Simulation summary

* InGaZnO4 (amorphous, low density, 4.75 g/cm³), O atom (bonded to 2 In and 1 Ga; 3.24 Å from the defect) at an O vacancy (charge 0; the missing O was bonded to 2 In and 1 Zn; nearest metals In at 2.1 Å, In at 2.2 Å, Zn at 2.5 Å, Zn at 2.8 Å and Zn at 3.6 Å): HSE06 on r2SCAN geometries (remark: such values missed their lab check; a learned potential made the glass) quadrupole coupling C_Q of ¹⁷O 6.24 MHz
* In-Ga-Zn oxide (amorphous, 1:3:2 metal atomic ratio), O atom (bonded to 1 In, 2 Ga and 1 Zn; to 1 In, 1 Ga and 1 Zn without the defect; 3.65 Å from the defect) at an O vacancy (charge +2; the missing O was bonded to 3 Ga; nearest metals Ga at 1.7 Å, Ga at 1.9 Å, Zn at 3.1 Å, Zn at 3.3 Å and Ga at 3.4 Å): r2SCAN meta-GGA (remark: such values missed their lab check; a learned potential made the glass; includes a lasting rearrangement of the glass) quadrupole coupling C_Q of ¹⁷O 4.31 MHz, field-gradient asymmetry η 0.43